First-principles data

Ca4YO10B3 (No. 8) by r2SCAN meta-GGA -> elastic constant (C46) 5.5 GPa